Simulation summary

formula	symmetry	functional	incompressibility [GPa]
monoclinic MoYN3	P21/m	DFT (PBEsol)	133